First-principles data

1. WC (space group P-6m2), phosphorus trapped by the carbon vacancy, 6 W and 8 C around the phosphorus atom: DFT (r2SCAN) Bader charge of P -0.86 e, Bader volume of P 12.2 Å³
2. AlP (space group F-43m): DFT (r2SCAN) Bader charge of P (on the site beside 4 Al) -2.12 e, Bader charge of Al (on the site beside 4 P) 2.12 e
3. 4H-SiC, Mg-on-Si substitution paired with a P-on-Si substitution (Mg_{Si}–P_{Si}), 4H polytype, charge -1, on the Si site with 4 C at 1.88 to 1.89 Å, atom: P with 4 C at 1.73 to 1.84 Å, part of the defect: DFT (r2SCAN) Bader charge of P (ground state) 2.39 e
4. MoSi2 (space group I4/mmm), brittle cleavage along a (001) sheet of P solutes occupying Si lattice sites, C11b structure, 2.44 P per nm² or 1 per 4 primitive cells of the plane, neutral cell, cut between atomic planes 1.33 Å apart, with Si outermost on both sides, with P in the crystal before cleaving: DFT (r2SCAN) Bader charge of P -0.74 e, shortest P-Mo distance 2.56 Å, expansion normal to the sheet -0.02 Å